First-principles data

Calculations on HfO2 (Pbcn, SG 60) with zirconium at 25% of cation sites (fully relaxed, single Hf24Zr8O64 SQS) with r²SCAN+rVV10 yield an effective coordination number of Zr of 5.8, a mean bond distance of Zr to its bonded neighbours of 2.094 Å, an effective coordination number of Hf of 5.9, a mean bond distance of Hf to its bonded neighbours of 2.082 Å, an effective coordination number of O of 2.9 and a mean bond distance of O to its bonded neighbours of 2.085 Å.
With ωB97X-D3(BJ), we obtain for gaseous SnCl3(NEtMe)⁻ (doublet, anion of: trichloro(ethylmethylamido)tin) a spin population on the NMeEt fragment from Hirshfeld analysis of 0.06.
With r2SCAN, we obtain for an In atom (with a share of the trapped electrons; neighbours O at 2.14, 2.31 and 2.35 Å; nearest metal Zn at 2.77 Å; 2.56 Å from the defect) at interstitial H (charge -1; as a hydroxyl; nearest metals Ga at 2.4 Å, In at 2.6 Å, Ga at 2.7 Å, Ga at 2.9 Å and Zn at 3.1 Å) in amorphous InGaZnO4 (cooled at 3 K/ps) (remark: not checked against measurements; a learned potential made the glass; metals trap two of the electrons, and in HSE06 such forms are almost never as stable as charge +1; without the cell's charged background, about 0.2 eV higher per unit of positive charge; with the core hole its sign may differ) an initial-state In 1s core-level binding energy shift relative to the In average in the defect-free film of 0.46 eV and an initial-state In 1s core-level binding energy shift relative to the same atom in the defect-free structure of 0.02 eV.
With RPBE, we obtain for a lone Mo adatom on the Pb-alloyed W(110) surface, with Pb in 25% of top-layer sites (remark: the same calculation in r2SCAN+rVV10 missed its lab check on metal adatoms; the adatom is metastable, as it's lower once it enters or rearranges the surface; the added element's arrangement is assumed) an energy change on adsorbing an isolated atom on the surface (negative if bound) of -4.224 eV.